Q: What does RPBE give for N diffusion along the coincidence interface of Cu(111) with N-terminated WC-type TaN(0001) (matched at 4:3 surface cells, rotated by 30°, TaN strained by -0.6% and -0.6%) (remark: the same calculation in r2SCAN missed its lab check; an idealized interface)?
A: The activation energy including any defect formation (along [-101]) is 0.91 eV, the activation energy including any defect formation (along [1-21]) is 0.91 eV, the activation energy in the easiest direction minus the bulk's is 0.05 eV and the activation energy in the easiest direction minus the bulk's, plus the segregation energy is -0.05 eV.

Q: What does r²SCAN give for Bi diffusion along the Σ11 (113)[1-10] symmetric tilt grain boundary in fcc Cu (remark: this method missed its lab check)?
A: The activation energy including any defect formation (along [1-10]) is 1.26 eV, the activation energy including any defect formation (along [33-2]) is 1.47 eV, the activation energy in the easiest direction minus the bulk's is -0.20 eV and the activation energy in the easiest direction minus the bulk's, plus the segregation energy is -0.79 eV.

Q: What does r²SCAN give for diffusion of carbon atoms through the body-centred cubic tantalum lattice (remark: this method missed its lab check)?
A: The activation energy including any defect formation is 1.58 eV.

Task: estimate the r²SCAN result for N diffusion along the Σ9 (114)[1-10] symmetric tilt grain boundary in bcc W (remark: this method missed its lab check).
Answer: activation energy including any defect formation (along [1-10]) 0.94 eV, activation energy including any defect formation (along [22-1]) 2.99 eV, activation energy in the easiest direction minus the bulk's 0.12 eV and activation energy in the easiest direction minus the bulk's, plus the segregation energy -2.50 eV

Q: What does r²SCAN give for N diffusion along the coincident-site Mo(110)/TaN(0001) heterointerface (Ta-terminated, WC-type TaN) (domain-matched at 15:14 surface unit cells, 0.4° twist, TaN carrying strains of 1.4% and -0.7%) (remark: this method missed its lab check; an idealized interface)?
A: The activation energy including any defect formation (along [-111]) is 2.52 eV, the activation energy including any defect formation (along [1-12]) is 2.52 eV, the activation energy in the easiest direction minus the bulk's is 1.73 eV and the activation energy in the easiest direction minus the bulk's, plus the segregation energy is -0.65 eV.

Task: estimate the RPBE result for N diffusion along the coincidence interface of Mo(110) with Ru(0001) (15:16 interface supercell, azimuthal rotation 24.7°, misfit strain of 3% and 0.9% taken up by Ru) (remark: the same calculation in r2SCAN missed its lab check; an idealized interface).
Answer: activation energy including any defect formation (along [-111]) 1.18 eV, activation energy including any defect formation (along [1-12]) 1.18 eV, activation energy in the easiest direction minus the bulk's 0.50 eV and activation energy in the easiest direction minus the bulk's, plus the segregation energy -0.27 eV

Task: estimate the r²SCAN result for Ge diffusion in bulk bcc Mo (remark: this method missed its lab check).
Answer: activation energy including any defect formation 4.20 eV

Task: estimate the r²SCAN result for Zr diffusion along the coincidence interface of Cu(111) with Ru(0001) (matched at 13:12 surface cells, rotated by 16.1°, Ru strained by -2.7% and -2.7%) (remark: this method missed its lab check; an idealized interface).
Answer: activation energy including any defect formation (along [-101]) 1.63 eV, activation energy including any defect formation (along [1-21]) 1.63 eV, activation energy in the easiest direction minus the bulk's 0.07 eV and activation energy in the easiest direction minus the bulk's, plus the segregation energy -1.07 eV

Task: estimate the RPBE result for C transport along the Σ7 symmetric tilt grain boundary of fcc Au (boundary plane (321), tilt axis [-111]) (remark: the same calculation in r2SCAN missed its lab check).
Answer: activation energy including any defect formation (along [-111]) 0.62 eV, activation energy including any defect formation (along [1-45]) 0.62 eV, activation energy in the easiest direction minus the bulk's 0.12 eV and activation energy in the easiest direction minus the bulk's, plus the segregation energy -0.51 eV

Task: estimate the r²SCAN result for W GB diffusion in fcc Rh (along the Σ3(111)[1-10] STGB) (remark: this method missed its lab check).
Answer: activation energy including any defect formation (along [1-10]) 3.70 eV, activation energy including any defect formation (along [11-2]) 3.70 eV, activation energy in the easiest direction minus the bulk's -0.47 eV and activation energy in the easiest direction minus the bulk's, plus the segregation energy -0.53 eV

Task: estimate the r²SCAN result for intergranular diffusion of W along the Σ5 (210)[001] symmetrical tilt boundary in fcc Ir (remark: this method missed its lab check).
Answer: activation energy including any defect formation (along [001]) 3.00 eV, activation energy including any defect formation (along [1-20]) 3.20 eV, activation energy in the easiest direction minus the bulk's -1.86 eV and activation energy in the easiest direction minus the bulk's, plus the segregation energy -1.97 eV

Task: estimate the PBEsol result for Pd diffusion along the Σ7 (21-30)[0001] symmetric tilt grain boundary in hcp Ru (remark: the same calculation in r2SCAN missed its lab check).
Answer: activation energy including any defect formation (along [0001]) 3.20 eV and activation energy including any defect formation (along [4-510]) 4.12 eV

Task: estimate the RPBE result for O diffusion along the coincident-site Ir(111)/TaN(0001) heterointerface (N-terminated, WC-type TaN) (domain-matched at 16:13 surface unit cells, 13.9° twist, TaN carrying strains of 2.7% and 2.7%) (remark: the same calculation in r2SCAN missed its lab check; an idealized interface; metastable, as the host can rebuild around the defect; some host atoms leave their sites in the lowest form).
Answer: activation energy including any defect formation (along [-101]) 1.66 eV, activation energy including any defect formation (along [1-21]) 1.66 eV, activation energy in the easiest direction minus the bulk's -0.97 eV and activation energy in the easiest direction minus the bulk's, plus the segregation energy -3.26 eV

Q: What does RPBE give for Zr diffusion along the coincident-site Rh(111)/SiO2(0001) heterointerface (O-terminated α-quartz SiO2) (domain-matched at 13:4 surface unit cells, 13.9° twist, SiO2 carrying strains of -1.5% and -1.5%) (remark: the same calculation in r2SCAN missed its lab check; an idealized interface; metastable, as the host can rebuild around the defect)?
A: The activation energy including any defect formation (along [-101]) is 2.95 eV, the activation energy including any defect formation (along [1-21]) is 2.95 eV, the activation energy in the easiest direction minus the bulk's is -0.27 eV and the activation energy in the easiest direction minus the bulk's, plus the segregation energy is -3.72 eV.

Q: What does r²SCAN give for Ir self-diffusion along the coincidence interface of Ir(111) with Ti-terminated TiN(111) (domain-matched at 16:13 surface unit cells, 13.9° twist, TiN carrying strains of 0.8% and 0.8%) (remark: this method missed its lab check; an idealized interface; metastable, as the host can rebuild around the defect)?
A: The activation energy including any defect formation (along [-101]) is 3.52 eV, the activation energy including any defect formation (along [1-21]) is 3.52 eV and the activation energy in the easiest direction minus the bulk's is -0.81 eV.